1. O vacancy plus added H and F near the interface between amorphous HfO2 and the amorphous InGaZnO4 beneath it, at a depth of 5.7 Å in amorphous HfO2 from interface 1: HISS (remark: one site in one model; a lower structure may be missing; not checked against measurements) passivation energy relative to free H and F atoms (positive for binding), charge state +2 unchanged 7.91 eV, H + F binding energy vs. free atoms, positive when bound, E_F at the a-InGaZnO4 VBM 7.91 eV, binding energy vs. free H + free F atoms (bound if > 0), Fermi energy at the centre of the a-InGaZnO4 gap 7.91 eV, E_b relative to isolated H and F atoms, one each (E_b > 0 if bound), E_F at the conduction band minimum of a-InGaZnO4 7.91 eV